[a symmetry test for piezoelectricity] CaSr3Sb2O (#71): highest shear piezoelectric constant d of any crystal cut = 0.0 pC/N